At the DFT (r2SCAN) level, Ag1 B2 Cu1 S2 Se2 (C2) (ε_biax = +0.8% in the (010) plane) shows a theoretical electronic band gap of 1.93 eV.

According to optB88-vdW, TiWCoCu intermetallic (Pmmm) (remark: without LO-TO splitting) has a highest Γ-point phonon frequency of 318 cm-1.

At the SCAN level, the lead mercury magnesium telluride PbHg₂MgTe₄ (I-4) (remark: doubtful: it includes the strain energy of another functional's geometry) shows an E_form of -0.33 eV atom⁻¹.

According to PET-OMAD-S (machine-learned potential), the platinum sulfide PtS₂ (Fd-3m) has a bulk modulus B0 of 45 GPa.

According to r2SCAN+SOC, the rubidium tantalum fluoride RbTaF₃ (Pm-3m) has an electronic DOS in a window of about ±0.2 eV centered on the Fermi energy of 1.016 states/eV per atom.

At the DFT-PBEsol level, marcasite-type NiAs₂ shows a Debye temperature derived from elastic moduli of 376.6 K.

At the HLE17 level, Y3Co2Ga (P4/mmm) (-0.75% biaxial strain in the (001) plane) shows an electronic DOS in a window of about ±0.2 eV centered on the Fermi energy of 0.526 states/eV per atom, a spin polarization near the Fermi level of -5.86 % and a largest on-site spin moment of 1.511 Bohr magnetons.

According to MS-PBEl, half-Heusler TaRhSn has an atomic volume of 19.3 Å^3/atom.